DFT results

Within PBEsol, Ge1 Si2 Ti5 (I4/mcm) is found to have a theoretical band gap of 0.00 eV.

Within MACE-MPA-0 (machine-learned potential), Ba1 Ca2 Cu1 O8 Si1 Sn1 (P3) is found to have a lowest zone-center optical phonon frequency (negative if imaginary) of -64.73 cm-1.